Pd4W [I4/m] was studied in DFT (PBEsol), where its C33 equals 334.2 GPa, its C44 equals 133.5 GPa, its direction-averaged Drude plasma frequency equals 3.918 eV, its ω_p (basal plane) equals 3.778 eV, its free-carrier plasma energy in the c direction equals 4.184 eV and its direction-averaged ρλ equals 11.43 10⁻¹⁶ Ω m².

Al9RuMo2 [P312] was studied in DFT (PBEsol), where its C33 equals 259.6 GPa, its C44 equals 94.77 GPa, its Poisson's ratio (Voigt–Reuss–Hill average) equals 0.260, its polycrystalline longitudinal elastic wave velocity v_l equals 7.103 km s⁻¹, its transverse elastic wave velocity in the polycrystal equals 4.048 km s⁻¹ and its Debye temperature from elastic constants equals 544.9 K.

Pd7V [I4/mmm] was studied in HISS, where its C33 equals 236.3 GPa, its C44 equals 87.13 GPa, its Poisson's ratio (Voigt–Reuss–Hill average) equals 0.345, its polycrystalline longitudinal elastic wave velocity v_l equals 4.878 km s⁻¹, its transverse elastic wave velocity in the polycrystal equals 2.370 km s⁻¹ and its Debye temperature from elastic constants equals 324.9 K.

MoRe2TaP4 [P3m1] was studied in DFT (PBEsol), where its C33 equals 496.4 GPa, its C44 equals 169.6 GPa, its Poisson's ratio (Voigt–Reuss–Hill average) equals 0.312, its polycrystalline longitudinal elastic wave velocity v_l equals 5.869 km s⁻¹, its transverse elastic wave velocity in the polycrystal equals 3.068 km s⁻¹ and its Debye temperature from elastic constants equals 420.7 K.

Within DFT (PBEsol), GaTi6Si [P-6m2] is found to have a C33 of 260.1 GPa, a C44 of 64.33 GPa and a Poisson's ratio (Voigt–Reuss–Hill average) of 0.401.

LiTi6As2 [P-62m] was studied in DFT (PBEsol), where its C33 equals 168.7 GPa, its C44 equals 89.04 GPa, its Poisson's ratio (Voigt–Reuss–Hill average) equals 0.263, its polycrystalline longitudinal elastic wave velocity v_l equals 6.477 km s⁻¹, its transverse elastic wave velocity in the polycrystal equals 3.672 km s⁻¹ and its Debye temperature from elastic constants equals 488.7 K.

PdZr [P4/nmm] was studied in DFT (PBEsol), where its C33 equals 213.7 GPa, its C44 equals 65.66 GPa and its Poisson's ratio (Voigt–Reuss–Hill average) equals 0.338.

Within DFT (PBEsol), TiRh4Zn2Al [P4/mmm] is found to have a C33 of 310.0 GPa, a C44 of 111.8 GPa, a Poisson's ratio (Voigt–Reuss–Hill average) of 0.301, a polycrystalline longitudinal elastic wave velocity v_l of 5.976 km s⁻¹, a transverse elastic wave velocity in the polycrystal of 3.186 km s⁻¹ and a Debye temperature from elastic constants of 446.7 K.

Al4Ru5Ta [P4/mmm] was studied in DFT (PBEsol), where its C33 equals 374.3 GPa, its C44 equals 118.2 GPa, its Poisson's ratio (Voigt–Reuss–Hill average) equals 0.280, its polycrystalline longitudinal elastic wave velocity v_l equals 6.319 km s⁻¹, its transverse elastic wave velocity in the polycrystal equals 3.492 km s⁻¹ and its Debye temperature from elastic constants equals 483.9 K.

Within DFT (PBEsol), InRaO6I [P312] is found to have a C33 of 94.24 GPa, a C44 of 31.80 GPa, a Poisson's ratio (Voigt–Reuss–Hill average) of 0.323, a polycrystalline longitudinal elastic wave velocity v_l of 4.472 km s⁻¹, a transverse elastic wave velocity in the polycrystal of 2.285 km s⁻¹ and a Debye temperature from elastic constants of 298.4 K.

YCsSSe [R3m] was studied in DFT (PBEsol), where its C33 equals 86.04 GPa, its C44 equals 21.25 GPa, its Poisson's ratio (Voigt–Reuss–Hill average) equals 0.263, its polycrystalline longitudinal elastic wave velocity v_l equals 3.954 km s⁻¹, its transverse elastic wave velocity in the polycrystal equals 2.244 km s⁻¹ and its Debye temperature from elastic constants equals 239.9 K.

Zn3CdS3Te [P3m1] was studied in DFT (PBEsol), where its C33 equals 121.6 GPa, its C44 equals 20.59 GPa, its Poisson's ratio (Voigt–Reuss–Hill average) equals 0.326, its polycrystalline longitudinal elastic wave velocity v_l equals 4.458 km s⁻¹, its transverse elastic wave velocity in the polycrystal equals 2.267 km s⁻¹ and its Debye temperature from elastic constants equals 267.3 K.

delafossite CoPdO2 was studied in r2SCAN meta-GGA, where its C33 equals 604.2 GPa, its C44 equals 61.60 GPa, its Poisson's ratio (Voigt–Reuss–Hill average) equals 0.320, its polycrystalline longitudinal elastic wave velocity v_l equals 6.688 km s⁻¹, its transverse elastic wave velocity in the polycrystal equals 3.444 km s⁻¹ and its Debye temperature from elastic constants equals 528.2 K. When it is measured, the Debye temperature is 340 K (in the basal plane, from in-plane resistivity).

Zn2Rh2CaB [P4/mmm] was studied in HISS, where its C33 equals 184.3 GPa, its C44 equals 45.78 GPa, its Poisson's ratio (Voigt–Reuss–Hill average) equals 0.252, its polycrystalline longitudinal elastic wave velocity v_l equals 5.678 km s⁻¹, its transverse elastic wave velocity in the polycrystal equals 3.272 km s⁻¹ and its Debye temperature from elastic constants equals 431.4 K.

HgBaSbH [P4/nmm] was studied in DFT (PBEsol), where its C33 equals 51.05 GPa, its C44 equals 24.45 GPa, its Poisson's ratio (Voigt–Reuss–Hill average) equals 0.272, its polycrystalline longitudinal elastic wave velocity v_l equals 2.952 km s⁻¹, its transverse elastic wave velocity in the polycrystal equals 1.653 km s⁻¹ and its Debye temperature from elastic constants equals 190.8 K.

CdAgCaSi2 [I-4m2] was studied in DFT (PBEsol), where its C33 equals 155.5 GPa, its C44 equals 50.09 GPa, its Poisson's ratio (Voigt–Reuss–Hill average) equals 0.265, its polycrystalline longitudinal elastic wave velocity v_l equals 5.028 km s⁻¹, its transverse elastic wave velocity in the polycrystal equals 2.844 km s⁻¹ and its Debye temperature from elastic constants equals 349.7 K.

Within DFT (PBEsol), ZrScSi2Sb2 [P4mm] is found to have a C33 of 179.1 GPa, a C44 of 85.98 GPa, a Poisson's ratio (Voigt–Reuss–Hill average) of 0.194, a polycrystalline longitudinal elastic wave velocity v_l of 5.781 km s⁻¹, a transverse elastic wave velocity in the polycrystal of 3.561 km s⁻¹ and a Debye temperature from elastic constants of 431.5 K.

In3AuBi4 [I-42m] was studied in DFT (PBEsol), where its C33 equals 48.62 GPa, its C44 equals 8.88 GPa and its Poisson's ratio (Voigt–Reuss–Hill average) equals 0.448.

CsGeO6I [P312] was studied in DFT (PBEsol), where its C33 equals 62.19 GPa, its C44 equals 12.96 GPa, its Poisson's ratio (Voigt–Reuss–Hill average) equals 0.297, its polycrystalline longitudinal elastic wave velocity v_l equals 4.443 km s⁻¹, its transverse elastic wave velocity in the polycrystal equals 2.385 km s⁻¹ and its Debye temperature from elastic constants equals 309.8 K.

Within HSE06 hybrid DFT, IrCuLaP2 [I-4m2] is found to have a C33 of 199.7 GPa, a C44 of 97.67 GPa, a Poisson's ratio (Voigt–Reuss–Hill average) of 0.272, a polycrystalline longitudinal elastic wave velocity v_l of 5.038 km s⁻¹, a transverse elastic wave velocity in the polycrystal of 2.818 km s⁻¹ and a Debye temperature from elastic constants of 366.7 K.

AlNb2MoC2 [P3m1] was studied in DFT (PBEsol), where its C33 equals 368.2 GPa, its C44 equals 156.1 GPa, its Poisson's ratio (Voigt–Reuss–Hill average) equals 0.238, its polycrystalline longitudinal elastic wave velocity v_l equals 7.556 km s⁻¹, its transverse elastic wave velocity in the polycrystal equals 4.429 km s⁻¹ and its Debye temperature from elastic constants equals 624.1 K.

Within DFT (PBEsol), TiHf2N [P6_3/mmc] is found to have a C33 of 302.7 GPa, a C44 of 70.39 GPa, a Poisson's ratio (Voigt–Reuss–Hill average) of 0.268, a polycrystalline longitudinal elastic wave velocity v_l of 4.959 km s⁻¹, a transverse elastic wave velocity in the polycrystal of 2.792 km s⁻¹ and a Debye temperature from elastic constants of 368.5 K.

Within rVV10, ZrTi2S4Se2 [P3m1] is found to have a C33 of 45.61 GPa, a C44 of 11.59 GPa and a Poisson's ratio (Voigt–Reuss–Hill average) of 0.244.

Within DFT (PBEsol), AlSiS3 [P-31m] is found to have a C33 of 95.35 GPa, a C44 of 36.54 GPa, a Γ-point frequency of the computational cell's topmost phonon branch of 500.9 cm⁻¹, a Poisson's ratio (Voigt–Reuss–Hill average) of 0.237, a polycrystalline longitudinal elastic wave velocity v_l of 6.981 km s⁻¹ and a transverse elastic wave velocity in the polycrystal of 4.101 km s⁻¹.